When an adlayer of ZrCp on Al-terminated D023-ZrAl3(110) (2.45 nm² cell) is calculated with rev-vdW-DF2, the work function (3.7 per nm²) is 3.81 eV, the mean Bader charge per adsorbate (3.7 per nm²) is 0.51 e, the work function (4.1 per nm²) is 2.99 eV and the mean Bader charge per adsorbate (4.1 per nm²) is 0.37 e. We ran PBE0-D3(BJ)/SMD//B3LYP-D4 on acid hydrolysis of the Si–O bond in SiF3-OGa(OH)2(H2O) (gallium silicate cluster model) with H3O⁺ in aqueous solution (3 further explicit waters, etchant at 1 mol/L, associative path) (remark: this method missed its lab check; the change with temperature is unreliable; the metal has fewer neighbors than in many solids, so may react far more easily than its film; the metal may hold too few waters; forms with a further bridge, which can be much lower, were left out) and found that its log10 of the Eyring rate per bond in s⁻¹ (80 °C, 1 mol/L of etchant) is 6.5 and its log10 of the Eyring rate per bond in s⁻¹ (160 °C, 1 mol/L of etchant) is 5.9. We ran rev-vdW-DF2 on the reaction H2* + Cl* → HCl* + H* on Ni-terminated δ-Ni2Si(100) (axes b < a < c) precovered with 5.7 Cl per nm² (1.05 nm² cell) (remark: this method missed its lab check on clean surfaces' barriers) and found that its activation barrier from the separately adsorbed reactants is 1.06 eV. When a complex of P substituting for N and Mn substituting for Ga in wurtzite gallium nitride (charge 0, spin 2, about C3v symmetry, nucleus: Ga with 4 N at 1.93 to 1.98 Å, 2.86 Å from the atom with the most spin, mean of 3 alike) is calculated with PBEsol on HSE06 geometries, the net spin on the atom (in its Voronoi cell) is 0.007 electrons. When boron in place of silicon close to where SiO2 meets the polar surfaces of the 4H polytype of SiC (1.5 Å into the amorphous SiO2 from interface 2, the C face, (000-1), of 4H-SiC against SiO2, at a site bonded to 1 C + 3 O, Fermi level at the VBM of 4H-SiC, against α-rhombohedral B and Si) is calculated with HISS (remark: one site in one model; not checked against measurements), the formation energy (charge +1) is 1.94 eV, the formation energy (charge 0) is 2.38 eV and the formation energy (charge -1) is 3.92 eV. When the ligand transfer F* + BBr3 → Br* + BFBr2, which hands Br to a top La atom (originally bonded to 9 F) on LaF3(0001) (1.33 nm² cell) is calculated with r²SCAN+rVV10, the Bader charge of the reacting F atom at the transition state is -0.88 e, the Bader charge of the reacting B atom at the transition state is 1.89 e and the Bader charge of the reacting Br atom at the transition state is -0.61 e. When Co hopping between interstitial positions in hafnium silicate (HfSiO4) (#141) (path: the lowest for long-range travel along one line, charge 0) is calculated with HSE (remark: not checked against measurements), the migration barrier is 0.52 eV. When Mg on Al's site next to Ti on Al's site in wurtzite AlN (P63mc) (charge 0, atom: Ti with 4 N at 1.87 to 1.94 Å, part of the defect) is calculated with r²SCAN ΔSCF (remark: such values missed their lab check, which had only other elements), the core-level Ti 2p binding-energy shift (relative to Ti on Al's site at charge +1) is -0.65 eV, the initial-state part of the Ti 2p shift (relative to Ti on Al's site at charge +1) is -0.68 eV and the final-state (screening) part of the Ti 2p shift (relative to Ti on Al's site at charge +1) is 0.03 eV. We ran r²SCAN molecular dynamics on the recoil ejection of CuO from the surface of (111)-oriented copper with 1.5 × 10¹⁴ oxygen atoms/cm² added to its bare surface (kick along the outward normal to the group CuO as a whole with ligands that it shared with its neighbours, which has 9 Cu-Cu and 2 O-Cu bonds to the surface and whose Cu lies 1.09 Å below the highest atom, 0.66 nm² cell at 0 K, one trajectory after a recoil of 7.744 eV) and found that its largest displacement in the slab (as the CuO comes clear) is 0.29 Å. We ran r²SCAN on B on Se's site in zinc-blende ZnSe (F-43m) (charge -1, 2 unpaired electrons) and found that its distance from B to Zn (the 4 nearest Zn) is 2.11 Å and its stretching force constant between B and Zn (the 4 nearest Zn) is 5.0 eV/Å². We ran r²SCAN on a germanium monovacancy near the interface of GeO2 with the (001) face of germanium (3.5 Å into the Ge from interface 1, at a site bonded to 4 Ge) (remark: one site in one model; shallow levels aren't counted; a nearby site is lower; a lower state of another sort isn't counted) and found that its stable charge with the Fermi level at the VBM of Ge is -1 e and its stable charge with the Fermi level at the CBM of Ge is -2 e. When the reaction CH3* + H* → CH4(g) (recombinative desorption) at the two atoms of one dimer (Ge-CH3 and Sn-H) on otherwise H-terminated Ge(001)-(2×1) (2.56 nm² cell) is calculated with transition-state theory on RPBE//r²SCAN+rVV10 (remark: r2SCAN+rVV10 missed its lab check on barriers; the surface rearranged as it relaxed), the log10 of the rate constant of crossing the barrier in s⁻¹ (300 °C) is -2.2, the log10 of the rate constant of crossing the barrier in s⁻¹ (400 °C) is 0.1 and the log10 of the rate constant of crossing the barrier in s⁻¹ (500 °C) is 1.9. When La,F-codoped polar orthorhombic ZrO2 (Pca2₁) with La on 6.25% of cation sites and F on 3.12% of anion sites (stress-free, one quasi-random Zr30La2O62F2 cell, uniform polarization reversal with the polar and spacer layers swapping roles) is calculated with r²SCAN+rVV10, the mean travel of the anions relative to the cations is 0.542 Å and the effective charge of an anion over its travel is -1.92 e. We ran PBEsol on r²SCAN geometries on interstitial Ti in amorphous Si2N2O (mean over cells' lowest sites) (remark: not checked against measurements; a learned potential made the glass; the guest binds to a flaw of the glass in some cells; this method may prefer other sites) and found that its transition level above valence band (+2/+1) is 0.79 eV and its transition level above valence band (+1/0) is 2.03 eV. We ran r²SCAN with HSE06 band edges on Au in an interstitial position in cubic boron arsenide (in the growth that favours it most, with chemical potentials relative to the elements of -0.12 eV for Au) (remark: a lower state may be missing; the defect may not keep this charge in a larger cell; not checked against measurements) and found that its formation energy with Fermi level at valence band top (charge -2) is 12.16 eV. When a native O interstitial in polar orthorhombic hafnium oxide (#29) (net spin 0 μB at charge +2 and 1 μB at charge +1, in a metastable form at charge +1) is calculated with r²SCAN (remark: a lower electronic state was found; one charge is never the lowest (negative U); such values missed their lab check), the relaxation energy (charge +2, from the geometry of charge +1) is 1.58 eV, the Huang Rhys factor (charge +2, from the geometry of charge +1) is 28, the effective phonon energy (charge +2, along the +2/+1 configuration coordinate) is 52 meV, the relaxation energy (charge +1, from the geometry of charge +2) is 3.06 eV, the Huang Rhys factor (charge +1, from the geometry of charge +2) is 98 and the effective phonon energy (charge +1, along the +2/+1 configuration coordinate) is 29 meV. We ran r²SCAN+rVV10 on one Mo adatom at the triangular-microfaceted B step of the Ag(111) surface (remark: the adatom is metastable, as it's lower once it enters or rearranges the surface) and found that its energy at the step's foot relative to the terrace is -0.678 eV. We ran G0W0@ωB97X-D3(BJ)//ωB97X-D3(BJ) on gaseous W(CO)5(PH3) (name: pentacarbonyl(phosphine)tungsten) (remark: not checked against measurements) and found that its binding energy of occupied level 7 (counted from the highest, with levels of like energy grouped) is 15.2 eV, its binding energy of occupied level 8 (counted from the highest, with levels of like energy grouped) is 15.3 eV, its binding energy of occupied level 9 (counted from the highest, with levels of like energy grouped) is 15.6 eV, its binding energy of occupied level 10 (counted from the highest, with levels of like energy grouped) is 16.4 eV, its binding energy of occupied level 11 (counted from the highest, with levels of like energy grouped) is 18.5 eV and its binding energy of occupied level 12 (counted from the highest, with levels of like energy grouped) is 19.1 eV. When the reaction SiH3CH3* → SiH2CH3* + H* on Si-terminated Mo3Si(110) precovered with 3.0 CO per nm² (1.35 nm² cell) is calculated with optB88-vdW//rev-vdW-DF2 (remark: the same calculation in rev-vdW-DF2 missed its lab check on clean surfaces' barriers), the activation barrier from the adsorbed reactant is 0.24 eV, the reverse activation barrier from the separately adsorbed products is 0.20 eV, the energy of the transition state relative to the gas-phase reactant is -1.04 eV and the energy of the transition state less that on the clean surface, both relative to the gas is -0.12 eV. We ran r²SCAN on HSE06 geometries on a complex of P substituting for Ge and Al substituting for Ge in α-quartz germanium dioxide (#152) (charge +1, spin 1/2, about C1 symmetry, nucleus: Al with 4 O at 1.69 to 1.85 Å, part of the defect, 1.85 Å from the atom with the most spin) (remark: HSE06, which gave the structure, may spread the hole too far) and found that its net spin on the atom (in its Voronoi cell) is -0.014 electrons. When N on C's site next to a vacancy of C in 4H-SiC (P63mc) (on the hexagonal site of C and the quasi-cubic site of C, net spin 0 μB at charge +3 and 1 μB at charge +2, in a metastable form at charge +2) is calculated with HISS (remark: the pair isn't bound at some charges; such values missed their lab check), the relaxation energy (charge +3, from the geometry of charge +2) is 0.68 eV, the Huang Rhys factor (charge +3, from the geometry of charge +2) is 16, the effective phonon energy (charge +3, along the +3/+2 configuration coordinate) is 39 meV, the relaxation energy (charge +2, from the geometry of charge +3) is 0.62 eV, the Huang Rhys factor (charge +2, from the geometry of charge +3) is 14 and the effective phonon energy (charge +2, along the +3/+2 configuration coordinate) is 40 meV. We ran r²SCAN on C on N's site next to N on O's site in Si2N2O (Cmc21) (charge +2) (remark: such values missed their lab check) and found that its initial-state N 1s binding-energy shift from the perfect crystal (one atom 0.7 Å from the defect's centre) is 4.00 eV, its initial-state N 1s binding-energy shift from the perfect crystal (one atom 2.7 Å from the defect's centre) is 1.31 eV, its initial-state N 1s binding-energy shift from the perfect crystal (one atom 2.8 Å from the defect's centre) is 1.11 eV, its initial-state O 1s binding-energy shift from the perfect crystal (one atom 2.8 Å from the defect's centre) is 1.17 eV, its initial-state N 1s binding-energy shift from the perfect crystal (one atom 3.0 Å from the defect's centre) is 1.75 eV and its initial-state N 1s binding-energy shift from the perfect crystal (one atom 3.3 Å from the defect's centre) is 1.42 eV. We ran PBE0-D3(BJ)//ωB97X-D3(BJ) on the protolytic elimination of CH3OH from Hf(CH3O)4 + N2H4 to form Hf(NH2NH)(CH3O)3 in the gas phase (remark: the same calculation in ωB97M-V missed its lab check on activation energies; the saddle lies below the separated products) and found that its activation enthalpy at 298 K (from separated reactants, singlet path) is -0.5 kJ/mol. We ran r²SCAN on an In atom (bonded to 5 O at 2.10 to 2.26 Å) in In-Ga-Zn oxide (amorphous, 3:1:1 metal atomic ratio) (defect-free, quenched sample 7) (remark: such values missed their lab check, which had only other elements; a learned potential made the glass) and found that its quadrupole coupling C_Q of ¹¹⁵In is -252 MHz and its field-gradient asymmetry η is 0.45. When the gas-phase dissociative ionization e⁻ + Mo(CO)5(SMe2) → Mo(CO)4(SMe2)⁺ + CO + 2 e⁻ is calculated with r²SCAN-D4//ωB97X-D3(BJ) (remark: not checked against measurements), the thermochemical threshold energy at 0 K is 9.08 eV. We ran optB86b-vdW on a parallel bilayer of CdI2-type ZnBr2 on GaSe in AbbA BcA stacking (sites lettered from the bottom, anions in capitals, strained to a common lattice) (remark: not checked against measurements) and found that its electrostatic potential step (vacuum above minus below) is 65.3 mV, its interlayer shear mode of rigid layers is 13.2 cm-1 and its interlayer breathing mode of rigid layers is 26.8 cm-1. We ran r²SCAN on He hopping between interstitial positions in iridium monosilicide (IrSi) (#62) (on the way He takes a site of Si and pushes that atom out, at the highest saddle for diffusion in three dimensions, He next to 2 Si and 4 Ir, host Si displaced off the lattice sites) and found that its vibrational energy ħω of He in the fixed host (lower of two modes across the path) is 59 meV and its vibrational energy ħω of He in the fixed host (higher of two modes across the path) is 88 meV. When bare Ru(10-10) following fluorine adsorption, 4.4 × 10¹⁴ cm⁻² F added (0.92 nm² cell) is calculated with rev-vdW-DF2//r²SCAN+rVV10 (remark: its electronic state is in doubt; r2SCAN+rVV10 missed its lab check on level shifts; r2SCAN+rVV10's magnetism here may be an artefact), the work function is 6.14 eV and the change in work function from the unmodified surface is 1.13 eV. We ran r²SCAN on wurtzite-structure GaN containing 16.7 at.% zinc and 16.7 at.% zirconium relative to total cations ((0001) film at +2% biaxial strain, one quasi-random Ga32Zn8Zr8N48 cell, uniform polarization reversal through the layered hexagonal structure) (remark: the same calculation in r2SCAN+rVV10 missed its lab check; real films switch at far lower fields) and found that its intrinsic coercive field from the path's steepest slope (forward) is 24.4 MV/cm and its intrinsic coercive field from the path's steepest slope (backward) is 24.2 MV/cm. When an O atom (neighbours Ga at 1.79 Å (which has 4 O), In at 2.04 Å (5 O), In at 2.27 Å (4 O); 3.27 Å from the defect) at an O vacancy (charge 0; the missing O was bonded to 2 In and 1 Ga; nearest metals In at 1.7 Å, In at 1.9 Å, Ga at 2.0 Å, In at 3.6 Å and In at 3.8 Å) in amorphous In-Ga-O with In:Ga = 2:1 is calculated with HSE06 on r²SCAN geometries (remark: such values missed their lab check; a learned potential made the glass), the quadrupole coupling C_Q of ¹⁷O is 4.37 MHz and the field-gradient asymmetry η is 0.80. We ran r²SCAN on interstitial Ir in amorphous TiO2 (charge +1, mean over cells' lowest sites) (remark: this method missed its lab check; a learned potential made the glass) and found that its distance from Ir to its nearest atom is 1.97 Å. When an O atom (bonded to 1 In and 3 Zn; to 2 In and 2 Zn without the defect; 3.02 Å from the defect) at an O vacancy (charge +2; the missing O was bonded to 1 Ga and 3 Zn; nearest metals Zn at 2.3 Å, Zn at 2.4 Å, Zn at 2.6 Å, Ga at 3.0 Å and Zn at 3.4 Å) in amorphous In-Ga-Zn oxide (In:Ga:Zn = 2:1:3) is calculated with r²SCAN (remark: such values missed their lab check; a learned potential made the glass), the quadrupole coupling C_Q of ¹⁷O is 2.23 MHz and the field-gradient asymmetry η is 0.11.